DFT results

PBEsol ΔSCF on r2SCAN+rVV10 geometries run on hydroxylated monoclinic HfO2(001) surface (7.6 bridging OH/nm²), Cl atom (bonded to Hf; one of 2 alike) of intact adsorbed HfCl4, θ = 0.95 nm⁻² (remark: its lab check passed, but had no case like this; partly dissociated, with a bond stretched by over 18%) finished: Cl 2p3/2 binding energy (referenced to the vacuum level of the adsorbate-free surface, calibrated to one measured line) = 203.04 eV
PBEsol ΔSCF on r2SCAN+rVV10 geometries run on clean NiSi(010) surface (indexed in Pnma with b as the shortest axis), Cl atom (bonded to P, and to Ni of the surface; one of 2 alike) of intact adsorbed PCl3, θ = 0.89 nm⁻² (remark: its lab check passed, but had no case like this; the thin slab distorts; the surface is metastable, as it has a lower form; at best metastable, as a reacted form is lower) finished: Cl 2p3/2 BE (vs. EF, one-point calibration to experiment) = 198.44 eV
PBEsol ΔSCF on r2SCAN+rVV10 geometries run on α-cristobalite SiO2(101) with 4.9 single silanols per nm², Cl atom (in Cl3HSW; bonded to W; accepting 2 H bonds from O; one of 3 alike) of the adsorbed product of the step O-WCl4* + H2S → O-WCl3(SH)* + HCl (earlier: WCl5 binds at O-H and loses Cl as HCl), coverage 0.61 per nm² (remark: its lab check passed, but had no case like this; the product may have lower forms) finished: Cl 2p3/2 binding energy (referenced to the vacuum level of the adsorbate-free surface, calibrated to one measured line) = 205.18 eV